First-principles data

## Ga6N2As3Sb (Pmm2)
PET-OMat-S (machine-learned potential) results
shear modulus (Hill average): 43.47 GPa
Young's modulus (Hill average): 108.5 GPa
highest zone-centre vibration of the computed cell: 553.1 cm⁻¹
Poisson's ratio (Hill average): 0.248
longitudinal speed of sound in a polycrystal: 4.846 km/s
transverse speed of sound in a polycrystal: 2.804 km/s

## Mo$_{3}$Ta$_{5}$ (C2/m)
EAM (force field) results
shear modulus (Hill average): 83.42 GPa
Young's modulus (Hill average): 221.4 GPa
Poisson's ratio (Hill average): 0.327
longitudinal speed of sound in a polycrystal: 4.726 km/s
transverse speed of sound in a polycrystal: 2.396 km/s
elastic Debye temperature: 310.7 K

## Ni$_{3}$Co$_{4}$Ru (Pmm2)
PET-OMat-S (machine-learned potential) results
shear modulus (Hill average): 99.61 GPa
Young's modulus (Hill average): 250.3 GPa
Poisson's ratio (Hill average): 0.256
longitudinal speed of sound in a polycrystal: 5.649 km/s
transverse speed of sound in a polycrystal: 3.234 km/s
elastic Debye temperature: 478.4 K

## KHgTlTe (F-43m)
PET-MAD-S 1.6 (machine-learned potential) results
shear modulus (Hill average): 2.02 GPa
Young's modulus (Hill average): 5.87 GPa
elastic constant C11: 28.02 GPa
elastic constant C12: 15.47 GPa
elastic constant C44: 0.72 GPa
Poisson's ratio (Hill average): 0.450

## In3Al2GaN5As (Cm)
PET-OMat-S (machine-learned potential) results
shear modulus (Hill average): 47.36 GPa
Young's modulus (Hill average): 124.7 GPa
highest zone-centre vibration of the computed cell: 628.5 cm⁻¹
energy of mixing from In3Ga3N5As and In3Al3N5As in the Cm structure: -9.877 meV/atom
Poisson's ratio (Hill average): 0.316
Vickers hardness (empirical estimate): 7.152 GPa

## Ru$_{3}$Mo (P6$_{3}$/mmc)
SevenNet-l3i5 (machine-learned potential) results
shear modulus (Hill average): 74.19 GPa
Young's modulus (Hill average): 205.9 GPa
elastic constant C11: 399.9 GPa
elastic constant C12: 260.5 GPa
elastic constant C13: 234.2 GPa
elastic constant C33: 487.0 GPa

## Sn$_{2}$Au$_{2}$PdSb$_{2}$ (C2/m)
PET-OMat-S (machine-learned potential) results
shear modulus (Hill average): 19.10 GPa
Young's modulus (Hill average): 52.68 GPa
Poisson's ratio (Hill average): 0.379
longitudinal speed of sound in a polycrystal: 3.177 km/s
transverse speed of sound in a polycrystal: 1.403 km/s
elastic Debye temperature: 163.5 K

## Nb$_{8}$Ta$_{3}$ (C2/m)
PET-OMat-S (machine-learned potential) results
shear modulus (Hill average): 13.53 GPa
Young's modulus (Hill average): 39.55 GPa
Poisson's ratio (Hill average): 0.462
longitudinal speed of sound in a polycrystal: 4.235 km/s
transverse speed of sound in a polycrystal: 1.129 km/s
elastic Debye temperature: 145.6 K

## PdCrV$_{2}$ (Ama2)
SevenNet-l3i5 (machine-learned potential) results
shear modulus (Hill average): 39.15 GPa
Young's modulus (Hill average): 110.3 GPa
highest zone-centre vibration of the computed cell: 275.4 cm⁻¹
energy of mixing from Cr3Pd and V3Pd in the Pm-3n structure: -54.99 meV/atom
Poisson's ratio (Hill average): 0.409
longitudinal speed of sound in a polycrystal: 5.641 km/s

## AlSCl (P3m1)
HSE06+D3 results
shear modulus (Hill average): 12.06 GPa
Young's modulus (Hill average): 30.76 GPa
elastic constant C11: 89.78 GPa
elastic constant C12: 26.40 GPa
elastic constant C13: 3.77 GPa
elastic constant C33: 19.56 GPa

## AlHg$_{2}$AgTe$_{4}$ (I$\bar{4}$2m)
DFT (PBEsol) results
shear modulus (Hill average): 15.81 GPa
Young's modulus (Hill average): 42.51 GPa
elastic constant C11: 59.20 GPa
elastic constant C12: 39.13 GPa
elastic constant C13: 39.41 GPa
elastic constant C33: 56.46 GPa

## Mg$_{2}$SeIBr (C2/m)
r²SCAN+D3(BJ) results
shear modulus (Hill average): 13.11 GPa
Young's modulus (Hill average): 33.71 GPa
energy of mixing from Mg2SeI2 and Mg2SeBr2 in the P-3m1 structure: -0.521 meV/atom
Poisson's ratio (Hill average): 0.286

## In4BiSb3O8 (R-3m)
SevenNet-0 (machine-learned potential) results
shear modulus (Hill average): 26.76 GPa
Young's modulus (Hill average): 73.95 GPa
elastic constant C11: 143.3 GPa
elastic constant C12: 80.71 GPa
elastic constant C13: 65.69 GPa
elastic constant C33: 243.9 GPa

## chalcopyrite InAgS$_{2}$ (I$\bar{4}$2d)
WC results
shear modulus (Hill average): 14.26 GPa
Young's modulus (Hill average): 39.88 GPa
elastic constant C11: 76.28 GPa
elastic constant C12: 61.22 GPa
elastic constant C13: 59.76 GPa
elastic constant C33: 75.62 GPa

## Bi$_{2}$MgSr$_{2}$ (Cmc2$_{1}$)
PET-OMat-S (machine-learned potential) results
shear modulus (Hill average): 15.04 GPa
Young's modulus (Hill average): 37.84 GPa
Poisson's ratio (Hill average): 0.258
longitudinal speed of sound in a polycrystal: 2.869 km/s
transverse speed of sound in a polycrystal: 1.638 km/s
elastic Debye temperature: 163.2 K

## IrPTe (P2$_{1}$3)
PET-OMAD-S (machine-learned potential) results
shear modulus (Hill average): 97.40 GPa
Young's modulus (Hill average): 243.0 GPa
elastic constant C11: 321.2 GPa
elastic constant C12: 79.63 GPa
elastic constant C44: 84.32 GPa
Poisson's ratio (Hill average): 0.247